β-titanium by PBEsol → mean density of states in a window of roughly ±0.2 eV centred on EF 2.142 states/eV per atom, avg. Fermi velocity vF 3.136 10⁵ m/s
GeGa2Te4 in I-4m2, tetragonal by LDA → mean density of states in a window of roughly ±0.2 eV centred on EF 0.582 states/eV per atom
IrNiSi2 in Pmn21, +3% biaxial strain in the (001) plane by rSCAN → mean density of states in a window of roughly ±0.2 eV centred on EF 0.182 states/eV per atom
PtNbSe4 in P2/m, monoclinic, pressure: 8 GPa by optB88-vdW → mean density of states in a window of roughly ±0.2 eV centred on EF 0.657 states/eV per atom
Zn4LaLiGe4 in P4mm, tetragonal, uniaxially strained by +1.5% along [110] by PBEsol → mean density of states in a window of roughly ±0.2 eV centred on EF 0.192 states/eV per atom, strain-induced change in total energy 0.313 meV/atom, axial stress under uniaxial loading (tensile positive) 0.852 GPa
InNi2Sb in Pmn21, orthorhombic, uniaxially strained by -3% along [010] by PBE → mean density of states in a window of roughly ±0.2 eV centred on EF 0.327 states/eV per atom
Bi2Te3-type indium(III) telluride in R-3m, rhombohedral by r²SCAN+D3(BJ) → mean density of states in a window of roughly ±0.2 eV centred on EF 0.225 states/eV per atom
In4N3As in Amm2, orthorhombic, (010) in-plane biaxial strain of +2% by PBE → mean density of states in a window of roughly ±0.2 eV centred on EF 0.122 states/eV per atom, strain-induced change in total energy 6.900 meV/atom, avg. in-plane stress (+ = tension) 2.969 GPa
RuB2-type osmium diboride by SCAN → mean density of states in a window of roughly ±0.2 eV centred on EF 0.180 states/eV per atom
Pd in Fm-3m by LDA → mean density of states in a window of roughly ±0.2 eV centred on EF 2.078 states/eV per atom, avg. Fermi velocity vF 3.074 10⁵ m/s, GH 55.55 GPa, E_VRH 154.1 GPa, elastic stiffness c11 269.2 GPa, elastic stiffness c12 206.5 GPa [lab value: shear modulus 43 GPa (polycrystal), Young's modulus 117 GPa (fcc), C11 227.1 GPa (cubic, single crystal), C12 176 GPa (cubic, single crystal)]
MoTiZrC in P-6m2, hexagonal by LDA → mean density of states in a window of roughly ±0.2 eV centred on EF 0.902 states/eV per atom
NbYSe4 in P-6m2, hexagonal, same cell size and shape as ScNbSe4 by LDA → mean density of states in a window of roughly ±0.2 eV centred on EF 0.987 states/eV per atom
CoPt3SiGe3 in Pm, monoclinic by r²SCAN → mean density of states in a window of roughly ±0.2 eV centred on EF 0.304 states/eV per atom
L12 FeNi3, (001) in-plane biaxial strain of +2% by LDA → mean density of states in a window of roughly ±0.2 eV centred on EF 0.831 states/eV per atom, spin polarization near the Fermi level -60.59 %, highest spin magnetic moment among all atomic sites 2.775 μB [lab value: unstrained FeNi3 (Cu3Au type, Pm-3m): ordered moment 2.97 μB (for Fe, ordered, neutron diffraction)]
MoTi2ZrN4 in R3m, rhombohedral, +3.38% shear, axes [0001] and [1-100] by r²SCAN → mean density of states in a window of roughly ±0.2 eV centred on EF 0.444 states/eV per atom
Al2CdCSi in P3m1, trigonal, pressure: 3 GPa by PBEsol (remark: doubtful) → mean density of states in a window of roughly ±0.2 eV centred on EF 0.342 states/eV per atom